First-principles data

Within RPBE, the tetragonal YNi2Si2(103) surface [I4/mmm, No. 139] (remark: on (103), next to Ni, Si and Y) is found to have an energy of H2's fragments side by side in RPBE of 0.13 eV.